clean (111) surface of copper, surface Cu atom (bonded to 9 Cu, and to N of the adsorbate; 0.1 Å above the adsorbate-free surface's top heavy atom; one of 3 alike) beside reacted FNO (split into F (on Cu) and NO (on Cu)), adsorption density 1.14 nm⁻² / r²SCAN ΔSCF on r²SCAN+rVV10 geometries (remark: its lab check passed, but had no case like this; other products may be lower) / Cu 2p3/2 binding energy (referenced to the Fermi level, calibrated to one measured line): 932.84 eV / Cu 2p3/2 CLS relative to the substrate component: 0.04 eV / initial-state contribution to the Cu 2p3/2 core-level shift relative to the substrate peak: 0.21 eV / Cu 2p3/2 core-level shift from the substrate line (final-state part only): -0.17 eV
amorphous SiO2 with 4.1 × 10¹⁴ Si-CH3 groups/cm², etch step (*O)3Si(CH3) + HF(g) + H2O(g) → (*O)2SiF(CH3) + *OH + H2O(g) (HF breaking the Si-O back bond, with H2O as the proton's relay), Si site, reactant r(Si-O) = 1.62, 1.64, 1.67 Å and r(Si-C) = 1.85 Å, rupture of the 1.62 Å bond, A_cell = 1.45 nm² / transition-state theory on r²SCAN+rVV10 (remark: this method missed its lab check on barriers; may include the release of crowding strain; one patch of a glass that a learned potential made; one site of one small amorphous model) / decadic logarithm of the barrier-crossing rate constant in s⁻¹ from the adsorbed state at 25 °C: -2.2 / decadic logarithm of the barrier-crossing rate constant in s⁻¹ from the adsorbed state at 250 °C: 3.3 / decadic logarithm of the barrier-crossing rate constant in s⁻¹ from the adsorbed state at 600 °C: 6.1